At the r2SCAN+rVV10 level, CdRa2O2Cl2 (C2/m) shows a V_zz(Ra) of 23.2 ×10²¹ V/m², an EFG asymmetry parameter η at the Ra site of 0.47, a V_zz(Cd) of -36.3 ×10²¹ V/m², an EFG asymmetry parameter η at the Cd site of 0.02, a V_zz(O) of 8.40 ×10²¹ V/m² and an EFG asymmetry parameter η at the O site of 0.04.
At the r2SCAN with spin–orbit coupling level, NiZrGe half-Heusler shows a bandgap (r2SCAN, SOC included) of 0.81 eV.
At the r2SCAN level, Ni3SiB (C2/m) shows a B_0 of 213 GPa.
At the r2SCAN level, LaVGe3 (P63/mmc) (remark: metallic, and in good metals electrons carry most of the heat) shows a bulk modulus divided by modulus of rigidity of 1.34, a longitudinal acoustic velocity of 5.13 km s⁻¹, a transverse elastic wave velocity v_t of 3.14 km s⁻¹, a mean sound velocity v_m of 3.47 km s⁻¹, a T_D of 382 K and a minimal lattice thermal conductivity (k_min) of 0.87 W m-1 K-1.